Computed values

rev-vdW-DF2 gives C$_{2}$H$_{4}$ adsorbed on Ir(111) with an C precoverage of 3.9 nm⁻² (1.03 nm² surface supercell) (remark: the search may have missed a lower arrangement of the layer) a shortest bond from adsorbate C to surface Ir of 2.15 Å, a C-H bond length within the adsorbate of 1.10 Å and a C-C bond length within the adsorbate of 1.49 Å.